Calculated properties

formula  theory  remark  result
YOF(0001) covered by Sb2Te3(0001)  r2SCAN+rVV10  -  work per unit area to separate the interface into two free surfaces 0.235 J m⁻²; minimum interfacial distance 3.21 angstrom; interface dipole potential 0.0888 eV
Fd-3m Bi2Ir2O7(110) on P-4m2 AlInAs2(100) [zincblende (110)]  r2SCAN+rVV10  -  minimum interfacial distance 1.76 angstrom; interface dipole potential -0.643 eV
CuGaSe2(110) covered by PrOI(001)  r2SCAN+rVV10  -  work per unit area to separate the interface into two free surfaces 0.211 J m⁻²; minimum interfacial distance 3.70 angstrom; interface dipole potential -0.120 eV
Na2HgO2(110) covered by AlInAs2(100) [zincblende (110)]  r2SCAN+rVV10  -  work per unit area to separate the interface into two free surfaces 1.17 J m⁻²; minimum interfacial distance 1.74 angstrom; interface dipole potential 2.66 eV
P4/nmm CuMnAs(100) on R-3m Sb2Te3(0001)  r2SCAN+rVV10  this method failed a lab check: work of separation  work per unit area to separate the interface into two free surfaces 0.794 J m⁻²
Ni3Sn4(100) covered by tetragonal MoO2(100)  r2SCAN+rVV10  -  minimum interfacial distance 1.77 angstrom; work function difference (MoO2 minus Ni3Sn4) 2.00 eV
Ba on top of ZnS(110)  DFT-r2SCAN  -  interfacial energy per unit area (γ_int) -4.95 J m⁻²
CsCuO(110) covered by ScAlN2(100) [wurtzite (11-20)]  r2SCAN+rVV10  -  work per unit area to separate the interface into two free surfaces 0.993 J m⁻²; minimum interfacial distance 1.86 angstrom; interface dipole potential 3.76 eV